Calculated properties

Crystal	Symmetry	Case	Functional	Remark	⁶⁹Ga isotropic hyperfine coupling [MHz]	Dipolar hyperfine coupling T(⁶⁹Ga) (A∥ = A_iso + 2T) [MHz]
wurtzite GaN	P6₃mc	defect pair of a Fe atom occupying a Ga lattice site and the Ga vacancy, charge -2, spin 3, about C1 symmetry, nucleus: Ga with 4 N at 1.90 to 1.96 Å, 3.17 Å from the atom with the most spin	HSE	the isotropic part lacks core polarization	-9.82	1.12